Computed values

[DFT (r2SCAN)] CaMg4Zn2 (Cmmm): mean Bader effective charge Q_B of Ca = 1.38 e, mean Bader effective charge Q_B of Mg = 0.75 e, mean Bader effective charge Q_B of Zn = -2.19 e
[DFT (r2SCAN)] KEr(SeO4)2 (P-3): mean Bader effective charge Q_B of K = 0.90 e, mean Bader effective charge Q_B of Er = 2.33 e, mean Bader effective charge Q_B of Se = 3.03 e, mean Bader effective charge Q_B of O = -1.16 e
[DFT (r2SCAN)] Mg5Ag6Al (Immm): mean Bader effective charge Q_B of Mg = 1.56 e, mean Bader effective charge Q_B of Ag = -1.46 e, mean Bader effective charge Q_B of Al = 0.95 e
[DFT (r2SCAN)] YSc2In (I-4m2): mean Bader effective charge Q_B of Y = 1.02 e, mean Bader effective charge Q_B of Sc = 0.57 e, mean Bader effective charge Q_B of In = -2.16 e
[r2SCAN+rVV10] InSe (indium monoselenide) (Pnnm): mean Bader effective charge Q_B of In = 0.84 e, mean Bader effective charge Q_B of Se = -0.84 e
[DFT (r2SCAN)] Pd3Ag4Au (Immm): mean Bader effective charge Q_B of Pd = -0.11 e, mean Bader effective charge Q_B of Ag = 0.14 e, mean Bader effective charge Q_B of Au = -0.23 e
[r2SCAN+rVV10] NbBS (R-3m): mean Bader effective charge Q_B of Nb = 1.59 e, mean Bader effective charge Q_B of B = -0.79 e, mean Bader effective charge Q_B of S = -0.81 e
[r2SCAN+rVV10] C10H26O6P2Sn (P-1): mean Bader effective charge Q_B of Sn = 2.13 e, mean Bader effective charge Q_B of H = -0.03 e, mean Bader effective charge Q_B of C = 0.02 e, mean Bader effective charge Q_B of P = 3.66 e, mean Bader effective charge Q_B of O = -1.48 e
[r2SCAN+rVV10] C4H9NO (P21/c): mean Bader effective charge Q_B of C = 0.39 e, mean Bader effective charge Q_B of H = 0.12 e, mean Bader effective charge Q_B of O = -1.28 e, mean Bader effective charge Q_B of N = -1.36 e
[r2SCAN+rVV10] C13H15ClN4O3 (P1): mean Bader effective charge Q_B of C = 0.57 e, mean Bader effective charge Q_B of H = 0.09 e, mean Bader effective charge Q_B of O = -1.13 e, mean Bader effective charge Q_B of N = -1.28 e, mean Bader effective charge Q_B of Cl = -0.19 e
[DFT (r2SCAN)] CaAg2 (Fd-3m): mean Bader effective charge Q_B of Ca = 1.36 e, mean Bader effective charge Q_B of Ag = -0.68 e
[DFT (r2SCAN)] Cs2RbPa2O7 (I4/mmm): mean Bader effective charge Q_B of Cs = 0.85 e, mean Bader effective charge Q_B of Rb = 0.84 e, mean Bader effective charge Q_B of Pa = 2.94 e, mean Bader effective charge Q_B of O = -1.20 e
[DFT (r2SCAN)] CuF3 (Im-3): mean Bader effective charge Q_B of Cu = 1.80 e, mean Bader effective charge Q_B of F = -0.60 e
[r2SCAN+U+rVV10] Fr2MoCl6 (Fm-3m): mean Bader effective charge Q_B of Fr = 0.89 e, mean Bader effective charge Q_B of Mo = 2.01 e, mean Bader effective charge Q_B of Cl = -0.63 e
[DFT (r2SCAN)] Zr2CrZn16 (R3m): mean Bader effective charge Q_B of Zr = 1.44 e, mean Bader effective charge Q_B of Cr = 0.46 e, mean Bader effective charge Q_B of Zn = -0.21 e
[DFT (r2SCAN)] ScMg (P4/nmm): mean Bader effective charge Q_B of Sc = 0.65 e, mean Bader effective charge Q_B of Mg = -0.37 e